Calculations on single Cr atom on freestanding 1H-MoSe$_{2}$ monolayer with one Se vacancy in the top Se layer with rev-vdW-DF2 on r2SCAN+rVV10 geometries (remark: not checked against measurements; assumes that the spin changes freely) yield a top-to-bottom penetration barrier (E$_{b}$) from the as-landed adsorbed state of 2.51 eV and a crossing barrier from the lower face to the upper face, with the landed adatom as initial state of 0.98 eV.